detailed balance with unit sticking on optB88-vdW//rev-vdW-DF2 run on SiH(CH3)3 on Ru(0001) (remark: the same calculation in rev-vdW-DF2 missed its lab check on binding energies) finished: log10 of the desorption rate constant in s⁻¹ (200 °C) = 10.3, log10 of the desorption rate constant in s⁻¹ (300 °C) = 11.1, log10 of the desorption rate constant in s⁻¹ (400 °C) = 11.6
detailed balance with unit sticking on optB88-vdW//rev-vdW-DF2 run on SiI3CH3(ads) on hex. MoSi2(10-11) (Si-term.) (remark: the same calculation in rev-vdW-DF2 missed its lab check on binding energies) finished: log10 of the desorption rate constant in s⁻¹ (200 °C) = 9.2, log10 of the desorption rate constant in s⁻¹ (300 °C) = 10.6, log10 of the desorption rate constant in s⁻¹ (400 °C) = 11.5
detailed balance with unit sticking on r²SCAN+rVV10//rev-vdW-DF2 run on AlH2(EtCp) adsorbed on Al/Ir-terminated IrAl(110) (remark: the same calculation in rev-vdW-DF2 missed its lab check on binding energies; a bond is so stretched that an adsorbate may be little more than its pieces; a pose with a barely broken bond is lower; some starts fell apart, so it may be short-lived) finished: log10 of the desorption rate constant in s⁻¹ (200 °C) = -22.1, log10 of the desorption rate constant in s⁻¹ (300 °C) = -15.1, log10 of the desorption rate constant in s⁻¹ (400 °C) = -10.2
detailed balance with unit sticking on RPBE//rev-vdW-DF2 run on H2 on Mo(321) (remark: the same calculation in rev-vdW-DF2 missed its lab check on binding energies) finished: log10 of the desorption rate constant in s⁻¹ (200 °C) = 12.1, log10 of the desorption rate constant in s⁻¹ (300 °C) = 12.5, log10 of the desorption rate constant in s⁻¹ (400 °C) = 12.8
detailed balance with unit sticking on rev-vdW-DF2 run on AlH3(N(CH3)3) adsorbed on Rh(111) (remark: this method missed its lab check on binding energies) finished: log10 of the desorption rate constant in s⁻¹ (200 °C) = -25.0, log10 of the desorption rate constant in s⁻¹ (300 °C) = -17.7, log10 of the desorption rate constant in s⁻¹ (400 °C) = -12.6
detailed balance with unit sticking on optB88-vdW//rev-vdW-DF2 run on CpH adsorbed on Ni/Si-terminated NiSi(010) (axes b < a < c) (remark: the same calculation in rev-vdW-DF2 missed its lab check on binding energies) finished: log10 of the desorption rate constant in s⁻¹ (200 °C) = -4.3, log10 of the desorption rate constant in s⁻¹ (300 °C) = -0.3, log10 of the desorption rate constant in s⁻¹ (400 °C) = 2.5
detailed balance with unit sticking on optB88-vdW//rev-vdW-DF2 run on Al(CH3CH(CH2)CH3)2(dmap) adsorbed on Al/Ni-terminated NiAl(110), dmap: 1-dimethylamino-2-propoxide (remark: the same calculation in rev-vdW-DF2 missed its lab check on binding energies) finished: log10 of the desorption rate constant in s⁻¹ (200 °C) = -1.8, log10 of the desorption rate constant in s⁻¹ (300 °C) = 1.8, log10 of the desorption rate constant in s⁻¹ (400 °C) = 4.4
detailed balance with unit sticking on optB88-vdW//rev-vdW-DF2 run on Al(C2H5)Cl2 adsorbed on the Al-terminated RuAl(100) surface (remark: the same calculation in rev-vdW-DF2 missed its lab check on binding energies) finished: log10 of the desorption rate constant in s⁻¹ (200 °C) = -6.1, log10 of the desorption rate constant in s⁻¹ (300 °C) = -2.0, log10 of the desorption rate constant in s⁻¹ (400 °C) = 1.0
detailed balance with unit sticking on optB88-vdW//rev-vdW-DF2 run on SiH3N(CH3)2 adsorbed on Si-terminated TiSi2(111) (Strukturbericht C54) (remark: the same calculation in rev-vdW-DF2 missed its lab check on binding energies; some starts fell apart, so it may be short-lived) finished: log10 of the desorption rate constant in s⁻¹ (200 °C) = 8.4, log10 of the desorption rate constant in s⁻¹ (300 °C) = 10.1, log10 of the desorption rate constant in s⁻¹ (400 °C) = 11.2
detailed balance with unit sticking on optB88-vdW//rev-vdW-DF2 run on Al(C2H5)2Cp adsorbed on Al-terminated γ-TiAl(110) (remark: the same calculation in rev-vdW-DF2 missed its lab check on binding energies; some starts fell apart, so it may be short-lived) finished: log10 of the desorption rate constant in s⁻¹ (200 °C) = 7.1, log10 of the desorption rate constant in s⁻¹ (300 °C) = 9.2, log10 of the desorption rate constant in s⁻¹ (400 °C) = 10.6
detailed balance with unit sticking on optB88-vdW//rev-vdW-DF2 run on Ir(EtCp)(cod) adsorbed on Ir(111), cod: 1,5-cyclooctadiene (remark: the same calculation in rev-vdW-DF2 missed its lab check on binding energies) finished: log10 of the desorption rate constant in s⁻¹ (200 °C) = 3.2, log10 of the desorption rate constant in s⁻¹ (300 °C) = 5.8, log10 of the desorption rate constant in s⁻¹ (400 °C) = 7.5
detailed balance with unit sticking on rev-vdW-DF2 run on HCHO* on Si-terminated IrSi(011) (setting with b < a < c) (remark: this method missed its lab check on binding energies) finished: log10 of the desorption rate constant in s⁻¹ (200 °C) = -1.2, log10 of the desorption rate constant in s⁻¹ (300 °C) = 2.0, log10 of the desorption rate constant in s⁻¹ (400 °C) = 4.2
detailed balance with unit sticking on r²SCAN+rVV10//rev-vdW-DF2 run on Co(tmeda)Cl2 adsorbed on Co/Si-terminated CoSi(100), tmeda: tetramethylethylenediamine (remark: the same calculation in rev-vdW-DF2 missed its lab check on binding energies; the energy of spin polarization is rev-vdW-DF2's; the slab's lower magnetic state isn't used) finished: log10 of the desorption rate constant in s⁻¹ (200 °C) = -12.0, log10 of the desorption rate constant in s⁻¹ (300 °C) = -6.3, log10 of the desorption rate constant in s⁻¹ (400 °C) = -2.3
detailed balance with unit sticking on rev-vdW-DF2 run on SiH3I adsorbed on the Si-terminated CoSi2(111) surface (remark: this method missed its lab check on binding energies) finished: log10 of the desorption rate constant in s⁻¹ (200 °C) = 11.9, log10 of the desorption rate constant in s⁻¹ (300 °C) = 12.4, log10 of the desorption rate constant in s⁻¹ (400 °C) = 12.8
detailed balance with unit sticking on r²SCAN+rVV10//rev-vdW-DF2 run on H2O adsorbate on the silicon-terminated (112) face of tetragonal-phase WSi2 (remark: the same calculation in rev-vdW-DF2 missed its lab check on binding energies) finished: log10 of the desorption rate constant in s⁻¹ (200 °C) = 9.5, log10 of the desorption rate constant in s⁻¹ (300 °C) = 10.4, log10 of the desorption rate constant in s⁻¹ (400 °C) = 11.0